Simulation summary

DFT (PBEsol) predicts that Zn<sub>Al</sub> (site 5 of 6) in trigonal Al<sub>6</sub>P<sub>5</sub>Sb in P3m1 (with 5.56% zinc) has an electronic density of states near the Fermi level (within about 0.4 eV) of 0.116 states/eV per atom.
HSE12s predicts that Pt<sub>Hf</sub> in rock-salt CHf (1-in-16 replacement) has an electronic density of states near the Fermi level (within about 0.4 eV) of 0.088 states/eV per atom.
DFT (PBEsol) gives tetragonal FeMgO<sub>2</sub> in P4/mmm an electronic density of states near the Fermi level (within about 0.4 eV) of 0.584 states/eV per atom, an electron spin polarization in an energy window around E<sub>F</sub> of -79.11 %, a maximum local spin moment of 3.572 Bohr magnetons and an enthalpy of mixing ΔH<sub>mix</sub> from the Fm-3m end members FeO and MgO of 40.21 meV per atom.
HSE06 hybrid DFT predicts that Al<sub>Pt</sub> in monoclinic B<sub>2</sub>Ca<sub>3</sub>PdPt<sub>6</sub> in C2/m (1-in-18 replacement) has an electronic density of states near the Fermi level (within about 0.4 eV) of 0.234 states/eV per atom.
HSE06 hybrid DFT gives neutral Si<sub>Mo</sub> (15-fold site) in monoclinic Mo<sub>9</sub>NiSi<sub>6</sub> in C2 (periodic cell with 32 atoms) an electronic density of states near the Fermi level (within about 0.4 eV) of 0.416 states/eV per atom.
HSE06 hybrid DFT predicts that neutral V<sub>La</sub> in rhombohedral CaCoLa<sub>2</sub>O<sub>6</sub> in R-3 (periodic cell with 30 atoms) has an electronic density of states near the Fermi level (within about 0.4 eV) of 0.237 states/eV per atom, an electron spin polarization in an energy window around E<sub>F</sub> of -34.60 %, a cell spin magnetic moment of 5.999 Bohr magnetons and a maximum local spin moment of 1.966 Bohr magnetons.
optB88-vdW gives monoclinic ordered Zr<sub>0.5</sub>Ti<sub>0.5</sub>Se<sub>2</sub> in P2/m an electronic density of states near the Fermi level (within about 0.4 eV) of 0.286 states/eV per atom.
r2SCAN+SOC gives neutral V<sub>Se</sub> (site 4 of 4) in trigonal Pt<sub>3</sub>S<sub>4</sub>Se<sub>4</sub>Ta in P3m1 (periodic cell with 36 atoms) an electronic density of states near the Fermi level (within about 0.4 eV) of 0.293 states/eV per atom.
TM predicts that tetragonal AlZnZr<sub>2</sub> in I4/mmm has an electronic density of states near the Fermi level (within about 0.4 eV) of 0.741 states/eV per atom.
optPBE-vdW gives a neutral V vacancy in YV2Al4 in I4/mmm (28-atom cell) (remark: doubtful) an electronic density of states near the Fermi level (within about 0.4 eV) of 0.715 states/eV per atom, an electron spin polarization in an energy window around E<sub>F</sub> of -5.63 %, a cell spin magnetic moment of 3.608 Bohr magnetons and a maximum local spin moment of 1.353 Bohr magnetons.
DFT (PBEsol) gives neutral Pd<sub>i</sub> in trigonal AuPd<sub>2</sub>Se<sub>3</sub> in P-3m1 (periodic cell with 36 atoms) an electronic density of states near the Fermi level (within about 0.4 eV) of 0.363 states/eV per atom.
DFT (PBEsol) gives a neutral Ti-on-W antisite (next to 4 Ti and 4 W) in Ti3W5 in C2/m (24-atom cell) an electronic density of states near the Fermi level (within about 0.4 eV) of 1.066 states/eV per atom.
MVS predicts that Pd substituting for Pt in Pt3Al in Pm-3m (1 in 24) has an electronic density of states near the Fermi level (within about 0.4 eV) of 0.608 states/eV per atom.
AM05 predicts that tetragonal BN<sub>4</sub>Zr<sub>5</sub> in I4/m has an electronic density of states near the Fermi level (within about 0.4 eV) of 0.283 states/eV per atom.
r2SCAN+SOC predicts that Sb substituting for Zn in AgZnBi in C2/m (1 in 8) has an electronic density of states near the Fermi level (within about 0.4 eV) of 0.301 states/eV per atom.
DFT-LDA predicts that Mo<sub>Ti</sub> in β′-Cu<sub>4</sub>Ti (1-in-6 replacement) has an electronic density of states near the Fermi level (within about 0.4 eV) of 0.621 states/eV per atom.